HfO2 in Pca2_1, Si–Zr defect pair (Si_Hf–Zr_Hf), charge -1, spin 1/2, about C1 symmetry, nucleus: O with 3 Hf at 2.08 to 2.14 Å, 2.61 Å from the atom with the most spin / r2SCAN on HSE06 geometries (remark: the electron may be partly the host's own) / ¹⁷O quadrupolar coupling constant C_Q -1.22 MHz / Voronoi atomic spin population ρ 0.049 electrons
beta-Ga2O3 in C2/m, Cl on O's site next to Mg on Ga's site, charge +1, spin 1/2, on the O site with 3 Ga at a mean 1.91 Å and the Ga site with 6 O at a mean 2.00 Å, about C1 symmetry, nucleus: O with 3 Ga at 1.85 to 1.93 Å, 2.74 Å from the atom with the most spin / r2SCAN on HSE06 geometries / ¹⁷O quadrupolar coupling constant C_Q 6.21 MHz / Voronoi atomic spin population ρ 0.048 electrons
alpha-Al2O3, Zn–Zn defect pair (Zn_Al–Zn_Al), charge +1, spin 3/2, about C1 symmetry, nucleus: O with 3 Al at 1.88 to 2.01 Å and 1 Zn at 2.08 Å, 2.78 Å from the atom with the most spin / r2SCAN on HSE06 geometries (remark: the ground state is unsure) / ¹⁷O quadrupolar coupling constant C_Q -4.52 MHz / Voronoi atomic spin population ρ 0.275 electrons
HfZrO4 in Pc, Ga–W defect pair (Ga_Hf–W_Hf), polar orthorhombic phase, Hf and Zr in alternate (001) planes, charge -1, spin 1, about C1 symmetry, nucleus: O with 1 Ga at 2.07 Å, 1 W at 2.17 Å and 2 Zr at 2.17 to 2.31 Å, 2.17 Å from the atom with the most spin / r2SCAN on HSE06 geometries / ¹⁷O quadrupolar coupling constant C_Q -1.92 MHz / Voronoi atomic spin population ρ 0.045 electrons
monoclinic ZrO2, Ge–Ti defect pair (Ge_Zr–Ti_Zr), charge +1, spin 1/2, about C1 symmetry, nucleus: O with 1 Ti at 1.91 Å and 2 Zr at 2.11 to 2.14 Å, 2.57 Å from the atom with the most spin / r2SCAN on HSE06 geometries (remark: a lower, rearranged state exists) / ¹⁷O quadrupolar coupling constant C_Q -1.42 MHz / Voronoi atomic spin population ρ 0.020 electrons
hafnon (HfSiO4), La–Y defect pair (La_Hf–Y_Hf), charge 0, spin 1, about C1 symmetry, nucleus: O with 1 Si at 1.60 Å, 1 Y at 2.29 Å and 1 La at 2.38 Å, 5.39 Å from the atom with the most spin / r2SCAN on HSE06 geometries (remark: the defect's images may have set the spin's place) / ¹⁷O quadrupolar coupling constant C_Q -4.93 MHz / Voronoi atomic spin population ρ 0.306 electrons